DFT results

formula & symmetry & case & theory & remark & result \\
\hline
FeNb2S6 & Cm & -1.6% uniaxial strain along [010] & rVV10 & - & E(ε) − E(0) 2.071 meV atom⁻¹; stress along the uniaxial loading direction (positive for tension) -2.233 GPa \\
orthorhombic Ta3AgAu & Fmm2 & ordered I4mm structure & r2SCAN+D3(BJ)-ATM & - & calculated bandgap 0.00 eV \\
Li2NbVTe4 & P-6m2 & - & r2SCAN0 & doubtful: differences from other cells or methods may come from unequal k-meshes, smearings or other settings & calculated minimum direct energy gap 1.437 eV \\
rhombohedral ordered PbS0.5Te0.5 & R3m & R3m atomic arrangement with 38% mixed pairs & PBEsol & - & formation enthalpy -0.44 eV/atom \\
tetragonal La2Pd2Tl & P4/mbm & - & r2SCAN & - & cell length a 8.008 Å; c-axis length 3.910 Å; theoretical density 9.206 g cm⁻³; average nearest-neighbour interatomic distance 2.951 Å; minimum distance from Pd to its nearest neighbors 2.830 Å; longest Pd–neighbour distance in the first coordination sphere 3.166 Å \\
orthorhombic WIrCo2 & Cmcm & (010) biaxial strain, ε = -0.8% & PBEsol & - & longest W–neighbour distance in the first coordination sphere 2.685 Å; relative change in the (010) interplanar spacing 0.598 % \\
octafluoronaphthalene (C10F8) & - & - & HISS & - & calculated bandgap 4.26 eV \\
tetragonal Pb3Zn2S5 & I4/mmm & - & r2SCAN+rVV10 & - & electron effective mass 0.21 m0 \\
monoclinic Ba2Ir3O8 & C2/m & +2.4% biaxial strain parallel to (001), zero out-of-plane strain & PBEsol & - & E(ε) − E(0) 12.65 meV atom⁻¹; mean in-plane stress σ∥ (positive = tensile) 5.753 GPa \\
orthorhombic CsTlCu2Br4 & I222 & - & PBEsol & - & electron effective mass 4.56 m0 \\
tetragonal ordered Cd0.6Zn0.4S0.6Te0.4 & I-4m2 & - & Stillinger-Weber (force field) & - & frequency of the lowest Γ-point optical mode (negative values denote imaginary frequencies) 54.27 cm⁻¹ \\
B1 ScSe & - & (111) biaxial strain, ε = -1.5% & GW (G0W0 from PBEsol) & - & calculated bandgap 0.00 eV \\